{"formula": "PdTiP", "case": "thin (001)-oriented layer, with a thickness of about 11 Å, orientation given in the ordered crystal's own axes", "xc": "optB86b-vdW", "WF [eV]": 4.06}
{"formula": "tetragonal Al4Ga3AgCa2", "sg": "P-4m2", "xc": "HISS", "near-Fermi-level density of states (DOS, window half-width ≈ 0.4 eV) [states/eV per atom]": 0.212}
{"formula": "monoclinic Ru2Zr3Si4", "sg": "C2/m", "case": "(010) surface, 8.0 Å thick film", "xc": "mBEEF", "remark": "doubtful: it includes the strain energy of another functional's geometry", "surface energy γ [J/m^2]": 2.06}
{"formula": "perovskite RhSmO3", "case": "(100) surface, 5.7 Å thick film", "xc": "DFT-HSE06", "net magnetization [μB/atom]": 1.00}